Calculated properties

Task: estimate the PBEsol result for wurtzite AlN with Gd on 33.3% of the cation sites ((0001) film at +1% biaxial strain, one quasi-random Al32Gd16N48 cell) (remark: not checked against measurements).
Answer: vL along c at constant D 6.68 km s⁻¹

Task: estimate the LDA result for hexagonal wurtzite AlN having Zn on 6.25% of its cation sites and compensating vacancies on 2.08% of its N sites (σ = 0, single SQS configuration, Al45Zn3N47).
Answer: vL along c at constant D 10.36 km s⁻¹